Computed values

formula & symmetry & method & result \\
\hline
triclinic Cs$_{3}$LaN$_{18}$ & #2 & r²SCAN + SOC & valence-band spin-splitting energy 0.00 meV; spin-splitting coefficient α$_{VB}$ 0.00 eV Å; conduction-band spin splitting 0.00 meV; SOC-induced spin-splitting parameter α (conduction band) 0.00 eV Å \\
rhombohedral O$_{8}$PbSr$_{2}$V$_{2}$ & #160 & r²SCAN + SOC & valence-band spin-splitting energy 8 meV; conduction-band spin splitting 290 meV \\
CsRb3Se2 & Pmc21 & r²SCAN + SOC & valence-band spin-splitting energy 0.00 meV; spin-splitting coefficient α$_{VB}$ 0.06 eV Å; conduction-band spin splitting 0.00 meV \\
monoclinic C$_{11}$H$_{11}$N$_{3}$O & #4 & r²SCAN + SOC & valence-band spin-splitting energy 0.00 meV; conduction-band spin splitting 0.00 meV \\
orthorhombic AgCdKSe$_{2}$ & #67 & r²SCAN + SOC & valence-band spin-splitting energy 0.00 meV; spin-splitting coefficient α$_{VB}$ 0.00 eV Å; conduction-band spin splitting 0.00 meV; SOC-induced spin-splitting parameter α (conduction band) 0.00 eV Å \\
triclinic C$_{16}$H$_{32}$Cl$_{2}$Ga$_{2}$N$_{2}$O$_{2}$ & #2 & r²SCAN + SOC & valence-band spin-splitting energy 0.00 meV; spin-splitting coefficient α$_{VB}$ 0.00 eV Å; conduction-band spin splitting 0.00 meV; SOC-induced spin-splitting parameter α (conduction band) 0.00 eV Å \\
rhombohedral CeMgNP & #166 & r²SCAN + SOC & valence-band spin-splitting energy 0.00 meV; spin-splitting coefficient α$_{VB}$ 0.00 eV Å; conduction-band spin splitting 0.00 meV; SOC-induced spin-splitting parameter α (conduction band) 0.00 eV Å \\
monoclinic F$_{8}$HfSn$_{2}$ & #12 & r²SCAN + SOC & valence-band spin-splitting energy 0.00 meV; spin-splitting coefficient α$_{VB}$ 0.00 eV Å; conduction-band spin splitting 0.00 meV; SOC-induced spin-splitting parameter α (conduction band) 0.00 eV Å \\
monoclinic FrS$_{2}$Sb & #15 & r²SCAN + SOC & valence-band spin-splitting energy 0.00 meV; spin-splitting coefficient α$_{VB}$ 0.00 eV Å; conduction-band spin splitting 0.00 meV; SOC-induced spin-splitting parameter α (conduction band) 0.00 eV Å \\
C9H20LiN3O2S & P-1 & r²SCAN + SOC & valence-band spin-splitting energy 0.00 meV; spin-splitting coefficient α$_{VB}$ 0.00 eV Å; conduction-band spin splitting 0.00 meV; SOC-induced spin-splitting parameter α (conduction band) 0.00 eV Å \\
tetragonal Cu$_{2}$HgO & #141 & r²SCAN + SOC & valence-band spin-splitting energy 0.00 meV; spin-splitting coefficient α$_{VB}$ 0.00 eV Å; conduction-band spin splitting 0.00 meV; SOC-induced spin-splitting parameter α (conduction band) 0.00 eV Å \\
monoclinic As$_{2}$O$_{4}$Sr & #5 & r²SCAN + SOC & valence-band spin-splitting energy 0.00 meV; conduction-band spin splitting 0.00 meV \\